Calculated properties

CCSD(T)//ωB97X-D3(BJ) gives gaseous BMe2(tBu) (name: (tert-butyl)dimethylborane) a vertical IP of 9.85 eV and an adiabatic ionization potential of 8.85 eV.

ωB97M-V//ωB97X-D3(BJ) gives gaseous CrO2H(NMe2) (name: (dimethylamido)hydridodioxochromium) (remark: not checked against measurements; unsure, as CCSD(T) disagrees) a vertical IP of 9.99 eV.

r2SCAN-D4//ωB97X-D3(BJ) gives gaseous P(SiMe3)Cl2 (name: dichloro(trimethylsilyl)phosphine) (remark: not checked against measurements) a vertical IP of 8.42 eV, an adiabatic ionization potential of 7.88 eV, an adiabatic electron affinity Eea of 1.42 eV and a vertical detachment energy (VDE) of the anion of 3.17 eV.

B2GP-PLYP-D3(BJ)//ωB97X-D3(BJ) predicts that gaseous SbH2(OtBu) (name: (tert-butoxo)dihydridoantimony) (remark: not checked against measurements) has a vertical IP of 9.32 eV, an adiabatic electron affinity Eea of 0.02 eV and a vertical detachment energy (VDE) of the anion of 1.50 eV.

CCSD(T)//ωB97X-D3(BJ) predicts that gaseous SbMe2Ph (name: dimethyl(phenyl)antimony) (remark: not checked against measurements) has a vertical IP of 8.36 eV and an adiabatic ionization potential of 7.73 eV.

PBE0-D3(BJ)//ωB97X-D3(BJ) gives gaseous Co(tBu-dad)2 (name: bis(1,4-di-tert-butyl-1,4-diazabutadiene)cobalt) (remark: not checked against measurements) a vertical IP of 5.67 eV, an adiabatic ionization potential of 5.49 eV, an EA (vertical) of 0.34 eV, an adiabatic electron affinity Eea of 0.63 eV and a vertical detachment energy (VDE) of the anion of 0.79 eV.

PBE0-D3(BJ)//ωB97X-D3(BJ) gives gaseous TeH(NEt2) (name: (diethylamido)hydridotellurium) (remark: not checked against measurements) a vertical IP of 8.08 eV, an adiabatic electron affinity (anion is a weakly bound complex of fragments) of 0.83 eV and a vertical photodetachment energy of the anion (loosely associated fragments) of 2.35 eV.

B2GP-PLYP-D3(BJ)//ωB97X-D3(BJ) gives gaseous La(OH)(OiPr)2 (name: hydroxodiisopropoxolanthanum) (remark: not checked against measurements) a vertical IP of 9.12 eV, an adiabatic ionization potential of 8.22 eV, an EA (vertical) of 0.34 eV, an adiabatic electron affinity Eea of 0.43 eV and a vertical detachment energy (VDE) of the anion of 0.56 eV.

ωB97M-V//ωB97X-D3(BJ) predicts that gaseous As(NH2)(OtBu)2 (name: aminobis(tert-butoxy)arsine) (remark: not checked against measurements) has a vertical IP of 8.77 eV and an adiabatic ionization potential of 8.16 eV.

r2SCAN-D4//ωB97X-D3(BJ) gives gaseous CoCp(NMe3) (name: (cyclopentadienyl)(trimethylamine)cobalt) (remark: not checked against measurements) a vertical IP of 5.68 eV and an adiabatic ionization potential of 5.63 eV.

ωB97M-V//ωB97X-D3(BJ) gives gaseous ScH(NMe2)2 (name: bis(dimethylamido)hydridoscandium) (remark: not checked against measurements) a vertical IP of 8.00 eV, an adiabatic ionization potential of 7.43 eV, an adiabatic electron affinity Eea of 0.22 eV and a vertical detachment energy (VDE) of the anion of 0.46 eV.

r2SCAN-D4//ωB97X-D3(BJ) gives gaseous Sc(NMe2)2(OH) (name: bis(dimethylamido)(hydroxo)scandium) (remark: not checked against measurements) a vertical IP of 7.07 eV, an adiabatic ionization potential of 6.93 eV, an adiabatic electron affinity Eea of 0.36 eV and a vertical detachment energy (VDE) of the anion of 0.57 eV.

B2GP-PLYP-D3(BJ)//ωB97X-D3(BJ) predicts that gaseous Sb(NCO)3 (name: tris(isocyanato)antimony) (remark: not checked against measurements) has a vertical IP of 10.72 eV, an adiabatic ionization potential of 9.99 eV, an EA (vertical) of 0.45 eV, an adiabatic electron affinity Eea of 1.88 eV and a vertical detachment energy (VDE) of the anion of 3.72 eV.

ωB97M-V//ωB97X-D3(BJ) gives gaseous W(CO)5(NMe3) (name: pentacarbonyl(trimethylamine)tungsten) (remark: not checked against measurements; far from the other functionals) a vertical IP of 7.25 eV and an adiabatic ionization potential of 7.04 eV.